Simulation summary

Crystal	Symmetry	System	Method	ΔE_sub [eV]
hexagonal zinc telluride	P6₄22, #181	zinc-site tungsten (W_Zn), site fraction 1/12	r²SCAN	4.08